Within PBEsol on HSE06 geometries, the (Ge_Si–Fᵢ) defect complex in alpha-quartz silica (charge 0, spin 1/2, about C1 symmetry, nucleus: O with 2 Si at 1.60 to 1.63 Å, 2.45 Å from the atom with the most spin) (remark: HSE06, which gave the structure, may spread the hole too far) is found to have a ¹⁷O A_iso of 0.63 MHz, an A_dip(¹⁷O) (A∥ = A_iso + 2A_dip) of -9.94 MHz, a ¹⁷O nuclear quadrupole coupling e²Qq/h of -4.52 MHz and a Voronoi spin population of the atom of 0.057 electrons.